r2SCAN+U predicts that CrOF3 [#76] has an electrons per atom (filled shells, Cr 3d) of 3.7, a band centre from the valence band top (filled shells, Cr 3d) of -3.82 eV, an electrons per atom (filled shells, O 2p) of 4.2, a band centre from the valence band top (filled shells, O 2p) of -3.28 eV, an electrons per atom (filled shells, F 2p) of 5.5 and a band centre from the valence band top (filled shells, F 2p) of -3.12 eV.